Simulation summary

amorphous InGaZnO4, O atom (bonded to 3 In and 1 Ga; 2.92 Å from the defect) at interstitial H (charge -1; as a hydroxyl; nearest metals Zn at 2.4 Å, Zn at 2.5 Å, Zn at 2.6 Å, In at 2.6 Å and Ga at 2.8 Å) by HSE06 on r2SCAN geometries (remark: such values missed their lab check; a learned potential made the glass; it may ionize in a larger cell; metals trap two of the electrons, and in HSE06 such forms are almost never as stable as charge +1) -> quadrupole coupling C_Q of ¹⁷O 1.91 MHz